First-principles data

[r2SCAN] Ga2Sc6CO (P4/mmm, no. 123): volume = 17.1 A^3/atom